Within DFT (r2SCAN), tetragonal BaMg2H6 [P4/mmm] is found to have a ΔEf of -0.4 eV/atom.

monoclinic C8H5F [P21/c] was studied in r2SCAN+rVV10, where its hull distance equals 350 meV/atom, its cohesive energy equals 5.28 eV/atom and its crystal density equals 1.38 g/cm³.

Within r2SCAN+U, NiGa2SnO6 [R3] is found to have a TN of 2.1 K, a magnetic transition temperature (MFA) of 3.2 K, a TCW of -1.2 K, an energy span of the magnon dispersion of 1.2 meV, a maximum magnon velocity of 0.40 km/s and a minimum spin-wave velocity of 0.14 km/s.

C18H6Mg3O12 [R-3] was studied in r2SCAN+rVV10, where its effective mass of electrons equals 4.80 m₀.

Within DFT (r2SCAN), La2Pt3 [Fdd2] is found to have a distance between nearest platinum atoms of 2.76 Å and a closest La–Pt contact distance of 2.95 Å.

tetragonal Y2TiRh4P3 [P-4m2] was studied in DFT (r2SCAN), where its DOS(EF) equals 0.51 per eV per atom.

Sc4OsCu2Ga [R-3m] was studied in DFT (r2SCAN), where its Drude plasma energy ħΩ_p equals 3.91 eV, its vF,rms equals 4.36 ×10⁵ m/s, its product of electrical resistivity ρ and carrier mean free path λ equals 14.7 ×10⁻¹⁶ Ω m², its plasma frequency along the direction where it is lowest equals 3.46 eV, its max. plasma freq. equals 4.11 eV and its resistivity–mean free path product along the best axis equals 13.4 ×10⁻¹⁶ Ω m².

orthorhombic NbWB [Cmcm] was studied in DFT (r2SCAN), where its mean atoms-in-molecules (AIM) basin volume for Nb equals 12.3 Å³, its mean atoms-in-molecules (AIM) basin volume for W equals 17.0 Å³ and its mean atoms-in-molecules (AIM) basin volume for B equals 9.4 Å³.